NaV8S10 (Pmm2, No. 25) was studied in HSE06, where its theoretical E_g equals 1.06 eV. Nd2O3 (R-3, No. 148) was studied in HSE06 (remark: 4f levels left out), where its theoretical E_g equals 5.12 eV. Experiment gives Nd2O3 (P-3m1) a band gap of 4.7 eV. Within r²SCAN+rVV10, CuPt-ordered Ga2SbAs (R3m, No. 160) is found to have a theoretical E_g of 0.00 eV. In experiments on GaAs0.5Sb0.5 (alloy, F-43m), the band gap is 0.81 eV. Sr2CdS3 (Pnma, No. 62) was studied in r²SCAN+rVV10, where its theoretical E_g equals 2.83 eV. Within HSE06, Cu3VTe3Se (R3m, No. 160) is found to have a theoretical E_g of 0.00 eV. RuRh (P-3m1) was studied in r²SCAN, where its theoretical E_g equals 0.00 eV. Ac4O3I4 (Pmm2, No. 25) was studied in HSE06, where its theoretical E_g equals 0.88 eV. Within r²SCAN+rVV10, W2SeS3 (R3m) is found to have a theoretical E_g of 1.14 eV. Within HSE06, Ba12HgPt5O18 (P-1) is found to have a theoretical E_g of 1.14 eV. Within r²SCANh, MgMoN2 (P-6m2, No. 187) is found to have a theoretical E_g of 0.80 eV. Within PBE0, Ca2HfTiO6 (P21/c, No. 14) is found to have a theoretical E_g of 5.42 eV. Within r²SCAN, LiCu3MgSi2S7 (Cc, No. 9) is found to have a theoretical E_g of 0.69 eV. GdSc22AlTe12S24 (Pmm2) was studied in r²SCAN+rVV10, where its theoretical E_g equals 1.07 eV. Within r²SCAN, La2Pa2TiN5 (Immm, No. 71) is found to have a theoretical E_g of 0.00 eV. Within HSE06, Al2SbAs (R3m) is found to have a theoretical E_g of 1.19 eV. Within HSE06, CmSi62P (R3m, No. 160) is found to have a theoretical E_g of 0.79 eV. Within HSE06, Ac2S3 (Pnma, No. 62) is found to have a theoretical E_g of 2.12 eV. Within r²SCAN+rVV10, CdZn2Se3 (Cc, No. 9) is found to have a theoretical E_g of 1.49 eV. Within HSE06, La2Mn3O9 (C2/m, No. 12) is found to have a theoretical E_g of 1.80 eV. Within HSE06, Mg3ZnO4 (Cm) is found to have a theoretical E_g of 4.32 eV. LiZnAlAs2 (P-4m2, No. 115) was studied in HSE06, where its theoretical E_g equals 1.59 eV. Within PBEsol, Zr9Be8PbSi8Bi (P3m1) is found to have a theoretical E_g of 0.00 eV. Within HSE06, Y3Bi5O8I8 (Cmm2, No. 35) is found to have a theoretical E_g of 3.11 eV. AgTiTe2 (P3m1, No. 156) was studied in r²SCAN (remark: without spin-orbit coupling), where its theoretical E_g equals 0.10 eV.